[r2SCAN on r2SCAN+rVV10 geometries] Ru(0001)-(2×2) with 0.25 ML of O in hcp sites, Br atom (bonded to Ti, and to Ru of the surface) of intact adsorbed TiBr4, adsorption density 0.99 nm⁻² (remark: partly dissociated, with a bond stretched by over 18%; at best metastable, as a reacted form is lower; a bond of the surface opens): Br Bader charge (ground state) = -0.47 e, Bader charge on core-ionised Br, counting the hole's positive charge = 0.03 e, change in adsorbate Bader electron population from the ground state to the core-hole state (overestimates electron transfer) = 0.67